Within hybrid DFT (HSE06), HgV$_{2}$O$_{6}$ (mercury(II) metavanadate) (space group #12) is found to have a calculated electronic band gap of 3.2 eV.
Within DFT (r2SCAN), ferroelectric tin thiohypodiphosphate is found to have a high-frequency dielectric constant ε$_{∞}$ (r2SCAN) of 7.31.
Within optB86b-vdW, PI$_{3}$ (phosphorus triiodide) (space group #173) is found to have a ρ of 4.45 g cm⁻³ and an energy relative to competing phases of 20 meV per atom. Measurements on it find a density of 4.18 g/cm³ (hexagonal, X-ray density).
Within DFT (PBE), Rb$_{2}$NaLuCl$_{6}$ (space group #225) is found to have a ρ of 3.15 g cm⁻³, an energy relative to competing phases of -3 meV per atom and a cohesive energy of 3.66 eV/atom.
Within DFT (r2SCAN), TaFe (space group #221) is found to have a B$_{0}$ of 211 GPa.
Within PBEsol+DMFT at 600 K with a fixed double counting, paramagnetic, Nb$_{2}$CoB$_{2}$ (space group #127) (double counting: fixed, kelvin: 600) is found to have a DMFT gap in the paramagnetic phase of 0.0 eV, a mass enhancement m*/m from DFT+DMFT of 2.7, a γ$_{DMFT}$ per f.u. of 59.8 mJ/(mol K²), a largest long-lived local moment along one axis in paramagnetic DMFT of 1.1 μB and a largest instantaneous local magnetic moment along one axis from DMFT of 1.70 μB.
Within r2SCAN+U, Cu$_{3}$CrF$_{12}$ (space group #167) is found to have a ρ of 4.42 g cm⁻³ and an energy relative to competing phases of -1 meV per atom.
Within DFT (r2SCAN), SrNb$_{2}$O$_{6}$ (strontium metaniobate) (space group #162) is found to have a ρ of 4.73 g cm⁻³ and a cohesive energy of 6.62 eV/atom. In the lab, SrNb2O6 (monoclinic, P21/c) shows a density of 5.11 g/cm³ (298 K).